First-principles data

formula  symmetry  system  experiment  theory  remark  result
RhPd3Cu4  I4/mmm, #139  -  -  DFT-LDA  -  N(E) within ~0.2 eV of EF 1.519 states/eV per atom
Cu2SnTe3  Cc  P1 order  Cu2SnTe3 (cubic, F-43m): density 6.29 g/cm³ (X-ray density from lattice parameters)  r2SCAN meta-GGA  -  density ρ 6.059 g/cm³; avg. NN distance rNN 2.607 Å; unit cell dimension a 7.501 Å; cell length b 12.97 Å; unit cell dimension c 7.515 Å; lattice angle β of the conventional cell 109.5 deg
InGa2Al4P7  Imm2  -  -  r2SCAN meta-GGA  -  V/N 21.1 Å^3/atom
Mg2Sc2MnS6  C2/m, #12  -  -  MACE-MPA-0 (machine-learned potential)  -  E_f -1.49 eV/atom
PbZrN2  R-3m, #166  -  -  PET-OMAD-S (machine-learned potential)  -  shear modulus (VRH average) 81.89 GPa; modulus of elasticity (Hill average) 208.1 GPa; elastic stiffness c11 296.6 GPa; elastic stiffness c12 89.57 GPa; elastic stiffness c13 83.83 GPa; elastic stiffness c33 257.9 GPa
Fe2MnPd  Fm-3m  at 20 GPa  -  HSE06 hybrid DFT  -  N(E) within ~0.2 eV of EF 0.410 states/eV per atom; spin polarisation in the vicinity of the Fermi level -52.99 %; highest spin magnetic moment among all atomic sites 3.413 Bohr magnetons
CO2  Pbcn  -  -  vdW-DF2  -  CBM effective mass 0.87 m_0
MgIn2HfO6  R-3, #148  -  -  SevenNet-l3i5 (machine-learned potential)  doubtful: the cells may differ in a second way, such as a distortion that only some of them made, so their differences needn't come from the stated change  elastic stiffness c44 62.87 GPa
Pb2CrWO6  Fm-3m  -0.8% uniaxial strain along [110]  -  CHGNet 0.3.0 (machine-learned potential)  -  V/N 13.0 Å^3/atom
MnAg3Se4  I-42m  spins alternating (110) planes  -  DFT (PBEsol)  -  V/N 23.7 Å^3/atom
Fe2Pt2PdMn2Ni  C2/m, #12  -  -  HSE06 hybrid DFT  doubtful: it relaxed to a cell whose proportions differ from the given one's by over 8%  N(E) within ~0.2 eV of EF 0.209 states/eV per atom; spin polarisation in the vicinity of the Fermi level 12.71 %; shear modulus (VRH average) 43.08 GPa; modulus of elasticity (Hill average) 117.8 GPa; highest spin magnetic moment among all atomic sites 4.301 Bohr magnetons; Poisson's ratio (Voigt–Reuss–Hill average) 0.367
Mo4ReS9Te  Cm  -2.4% biaxial strain in the (001) plane  -  HSE06+D3(BJ)  -  calculated band gap 0.00 eV